Computed values

When indium as a solute on the (0001) face of elemental ruthenium [P6_3/mmc] (unreconstructed vicinal (01-19) surface with alternating A and B steps, mean terrace width 10.5 Å, In substituting for an edge Ru atom of the close-packed B step (triangular microfacet), one In per 8.1 Å of step length) is calculated with DFT-PBEsol (remark: converged only to about 0.04 eV), the work function minus that of the bare surface is -0.07 eV. We ran DFT-PBEsol on aluminum as a solute on the (111) face of copper [Fm-3m] (hcp-site aluminum adatoms on the 11.7 Å wide terraces of non-reconstructed vicinal (332), spaced 7.6 Å apart parallel to the close-packed B step with triangular microfacets) (remark: converged only to about 0.04 eV) and found that its work function minus that of the bare surface is -0.26 eV.